Computed values

At the r2SCAN+rVV10//rev-vdW-DF2 level, adsorbed H₂ on Mo(110) with preadsorbed CH₂CHCH₂ at 1.8 per nm² (periodic surface cell of 1.12 square nanometres) (remark: the same calculation in rev-vdW-DF2 missed its lab check on clean surfaces; it may split as it lands) shows a shift in adsorption energy vs. the clean surface (positive if weaker) of 0.00 eV.
At the rev-vdW-DF2 level, TiF₄ on the Si-terminated TiSi₂(111) slab (Strukturbericht C54, initial Ti adatom density 17.6 per nm²) (periodic surface cell of 1.36 square nanometres) (remark: this method missed its lab check on clean surfaces; the program warned about an electronic state; it binds differently on the clean surface) shows a shift in adsorption energy vs. the clean surface (positive if weaker) of -4.36 eV.